Calculated properties

Ta2Mn3Al [P4/mmm] was studied in r²SCAN+SOC, where its net magnetization equals 0.93 μB/atom.